Calculated properties

Within r2SCAN+DMFT at 600 K with a fixed double counting, cubic Co₃Fe₅ in Im3̄m is found to have a daylight transmittance of a metal's 10 nm film by DMFT of 18 %, a paramagnet's gap in DMFT's optics of 0.0 eV, a weight of the conductivity under 0.5 eV by DMFT, as a share of the bands' of 58 %, an absorption coefficient at 5000 nm by DMFT of 36.8 per μm, a reflectance at 5000 nm by DMFT of 87 % and a solar absorptance of a flat surface by DMFT of 28.1 %. cubic SnCa₃ in Pm3̄m was studied in r2SCAN, from the Fermi surface, where its mean plasma frequency equals 0.61 eV.